Calculated properties

SrMgAuAg (R3m) was studied in DFT (r2SCAN), where its volume equals 25.4 Å³/atom.

Within HSE12s, an AuBiTe(001) slab (P2₁3) (3.4 Å thick) is found to have a computed smallest direct gap of 1.234 eV.

F_O in Zr₃NbO (R3̄m) (sublattice concentration 1/7) was studied in r2SCAN+D3(BJ)-ATM, where its density of states within about 0.4 eV of the Fermi level equals 0.785 states/eV per atom.

Within PET-OMat-S (machine-learned potential), a Na₃CrO₄(100) slab (I4̄2m) (5.0 Å thick) is found to have a surface energy of 0.64 J/m2.